## LiEuPSe4 (Ama2)
PBE results
volume: 26 Å³ per atom